Calculated properties

Q: What does DFT-PBEsol give for a Cu-for-Pt substitution in Mg5 Pt1 Y1 in Cmcm (sublattice concentration 1/6)?
A: The density of states N(E) averaged over approximately E_F ± 0.4 eV is 0.488 states/eV per atom.

Q: What does DFT-HSE06 give for the (11-20) surface of Ni1 Rh1 Ru4 in P3m1 (d_slab = 4.0 Å)?
A: The calculated band gap E_g is 0.0 eV.

Q: What does PET-OMAD-S (machine-learned potential) give for a Nb-for-Hf substitution in Co4 Hf2 Sc1 Si4 in C2/m (sublattice concentration 1/6)?
A: The ΔE_sub is 0.4 eV.

Task: estimate the DFT-r2SCAN result for the (110) surface of O1 Ru1 Zr3 in Cmcm (d_slab = 6.3 Å).
Answer: E_vac − E_F 3.1 eV

Task: estimate the r2SCAN+rVV10 result for a sheet of Pt3TeS4Se in R3 (2 layers) (remark: doubtful).
Answer: VBM depth below vacuum 4.8 eV

Q: What does DFT-r2SCAN give for Ni1 Pd1 Sn4 in P4/mmm?
A: The density of states N(E) averaged over approximately E_F ± 0.4 eV is 0.403 states/eV per atom.

Q: What does DFT-PBEsol give for Au1 Ni3 O1 in Pm-3m?
A: The density of states N(E) averaged over approximately E_F ± 0.4 eV is 1.372 states/eV per atom.

Q: What does MACE-MPA-0 (machine-learned potential) give for Ta2RuFe3 in P63/mmc?
A: The G_H is 66.14 GPa, the Young's modulus (Voigt–Reuss–Hill average) is 179.1 GPa, the elastic modulus C11 is 297.5 GPa, the elastic modulus C12 is 153.1 GPa, the elastic modulus C13 is 151.3 GPa and the elastic modulus C33 is 333.0 GPa.